one-shot HSE06 on r2SCAN+rVV10 orbitals and geometries predicts that a free-standing (-101) film of 8 cation layers cut from monoclinic (P21/c) Hf0.5Zr0.5O2 (Hf and Zr in alternate planes, bare) (remark: not checked against measurements) has a surface energy (mean of both faces) of 1.41 J/m2 and an energy relative to the bulk monoclinic (P21/c) phase of 386.6 meV per cation.
LDA on r2SCAN+rVV10 geometries predicts that an M-phase (P21/c) ZrO2 (110) film with 8 layers of metal ions and vacuum on both sides (ε_xx = ε_yy = -1.5%, clean slab) (remark: not checked against measurements) has a surface energy (mean of both faces, relative to the equally strained crystal) of 1.63 J/m2, an energy relative to the bulk monoclinic (P21/c) phase without strain of 470.9 meV per cation, an energy of the equally strained crystal that it was cut from relative to the bulk monoclinic (P21/c) phase without strain of -3.5 meV per cation and a magnitude of the difference between its faces' vacuum levels of 0.00 eV.